Simulation summary

crystal, system, functional, remark, result
a 2-atom Ta cluster on monolayer MoTe2, lowest flat-lying form, r2SCAN+rVV10, -, shortest Ta-Ta distance within the cluster 2.50 Å; shortest distance to a surface Te atom 2.58 Å; net Bader charge on the cluster 1.08 e; net Hirshfeld spin moment on the cluster 0.0 μB; adhesion energy against the free cluster frozen in this shape (positive if bound) 3.64 eV
a 3-atom Ta cluster on bare β-Si3N4(0001), lowest heaped or upright form, r2SCAN+rVV10, "the surface is metastable, as it has a lower form", shortest Ta-Ta distance within the cluster 2.53 Å; shortest distance to a surface N atom 1.88 Å; net Bader charge on the cluster 2.44 e; net Hirshfeld spin moment on the cluster 1.0 μB; adhesion energy against the free cluster frozen in this shape (positive if bound) 11.49 eV